First-principles data

r²SCAN gives V₄SrK₂O₁₂ (P4/nbm, #125) a ρ_calc of 2.94 g/cc, a signed distance to the hull of all other phases (positive above) of -4 meV/atom and a crystal binding energy relative to isolated atoms of 5.65 eV atom⁻¹.
time-dependent r²SCAN predicts that PtOsRe₆ (P6̄m2, #187) has an energy loss at the strongest EEL peak by time-dependent density functional theory of 29.4 eV.
Boltzmann equation in r²SCAN gives Ag2AuSn5P6 (P-3m1) (remark: without scattering by electrons; metallic, and in good metals electrons carry most of the heat; the lattice part leaves out scattering by electrons, so may be too high) a ratio of largest to smallest principal lattice thermal conductivity at 300 K from the phonon Boltzmann equation at the r²SCAN level of 1.42, a 300 K lattice thermal conductivity (LTC) in the lowest-κ direction from r2SCAN Boltzmann transport calculations of 0.70 W/m-K and an isotropic average of the lattice thermal conductivity tensor at 300 K (Boltzmann transport, r2SCAN meta-GGA) of 0.90 W/m-K.
r²SCAN+rVV10 predicts that the (100) surface of Ga4SbAs3 (P-43m) has an E_surf of 1.0 J/m².
HSE06 predicts that Al₆Cu₅LiSi₁₁P₂₀Se₄ (P1, #1) has an atomic volume of 19 Å³/atom.
r²SCAN+U predicts that Co₃CuAg₂O₆ (P3̄m1, #164) has a ρ_calc of 7.24 g/cc and a signed distance to the hull of all other phases (positive above) of 9 meV/atom.
r²SCAN+rVV10 predicts that Tl₃GeTe₃ (R3̄, #148) has an E_f of -0.2 eV atom⁻¹.
r²SCAN gives TiScB₄ (P6/mmm, #191) (spin-orbit: if heavy) a line resistivity at 8 nm linewidth and 300 K (square cross-section, r2SCAN with any spin-orbit coupling correction) of 21.3 μΩ·cm.
HSE06+D3 gives ZnAlNOF6 (P3) an E_f of -2.3 eV atom⁻¹.
HSE06 gives NpLaO₄ (R3̄m, #166) a ν of the strongest IR band at the HSE06 level of 287 cm⁻¹, a band strength A of the most intense infrared absorption with the HSE06 hybrid functional of 3506 km/mol per formula unit, a HSE06 total integrated infrared absorption intensity per unit volume of 76.01 km/mol per Å³, a HSE06-calculated ratio of the strongest infrared line's strength to the summed strength of all lines of 56 % and a frequency of the highest optical mode at Γ calculated with the HSE06 hybrid functional, neglecting LO–TO splitting of 629 cm⁻¹.
r²SCAN predicts that SnRuMn (F4̄3m, #216) has an atomic volume of 19 Å³/atom.
r²SCAN gives the (213̄0) surface plane of Sc₂GeN (P6₃/mmc, #194) an E_surf of 1.5 J/m².